First-principles data

[PBEsol] CaHfSb2 (space group R3m): mean density of states in a window of roughly ±0.2 eV centred on EF = 0.281 states/eV per atom, average vF = 5.951 10⁵ m/s, GH = 27.12 GPa, VRH Young's modulus = 70.63 GPa, elastic stiffness constant C11 = 84.83 GPa, elastic stiffness constant C12 = 38.08 GPa
[LAK] D03 triiron aluminide, +1.2% biaxial strain in the (111) plane: mean density of states in a window of roughly ±0.2 eV centred on EF = 0.804 states/eV per atom, average vF = 3.287 10⁵ m/s, spin polarisation of the electronic states near the Fermi level = -63.56 %, maximum local spin moment = 2.912 μB, E_strain = 2.490 meV per atom, mean in-plane stress σ∥ (positive = tensile) = 3.066 GPa [observed: unstrained Fe3Al (D03, Fm-3m): ordered moment 2.14 μB (for Fe, the other Fe site, not Fe1)]